Calculated properties

When Fe2Pt2Pd5 (C2/m) (spins alternating (110) planes) is calculated with r²SCAN (remark: doubtful: it includes the strain energy of another functional's geometry), the ΔE relative to the FM-initialized calculation is 168.9 meV per Fe atom. When Mo3Se2S2 (C2/m) is calculated with PBEsol, the density of electronic states g(E) within roughly 0.2 eV on either side of the Fermi level is 0.664 states/eV per atom. We ran r²SCAN on Sc2MnCuSn4 (Amm2) and found that its density of electronic states g(E) within roughly 0.2 eV on either side of the Fermi level is 0.398 states/eV per atom, its spin polarization near the Fermi level is 10.56 % and its max. atomic spin moment m_s is 3.084 μ_B. When MnFeSe2 (P-4m2) is calculated with rev-vdW-DF2, the mean atomic volume is 18.1 Å³ per atom. When BiSeO (I4/mmm) is calculated with mBEEF, the mean atomic volume is 20.8 Å³ per atom. We ran r²SCAN on AlGa2 (I4/mmm) and found that its density of electronic states g(E) within roughly 0.2 eV on either side of the Fermi level is 0.370 states/eV per atom and its mean magnitude of the group velocity on the Fermi surface is 13.14 10⁵ m/s. We ran SevenNet-0 (machine-learned potential) on Y2FeAu (P4/mmm) (+0.75% (001) biaxial strain) and found that its mean atomic volume is 22.0 Å³ per atom. When Nb5Ta (P-62m) is calculated with r2SCAN-L, the mean atomic volume is 18.7 Å³ per atom. When Ti8Ge (I4/mmm) is calculated with r²SCAN, the mean atomic volume is 16.8 Å³ per atom. We ran r²SCAN on Zn4O3Te (I-42m) and found that its mean atomic volume is 14.8 Å³ per atom. When Cu6SnTeS8 (F-43m) is calculated with MACE-MPA-0 (machine-learned potential), the isotropic aggregate V_P is 3.544 km s⁻¹, the transverse sound velocity v_t of the polycrystalline aggregate is 1.868 km s⁻¹ and the θ_D from the mean sound velocity is 227.3 K. When ZnNi2Br6 (P-31m) is calculated with HLE16, the max. atomic spin moment m_s is 1.277 μ_B.